Calculated properties

1. NiSrSi (P4/nmm), biaxial ε∥ = +0.5%, (001) plane: CHGNet 0.3.0 (machine-learned potential) (remark: doubtful: it relaxed to a cell whose proportions differ from the given one's by over 8%; without LO-TO splitting) highest zone-center phonon 262 cm⁻¹
2. AlInSc3N5 (I4mm): GGA-PBEsol (remark: without LO-TO splitting) highest zone-center phonon 764 cm⁻¹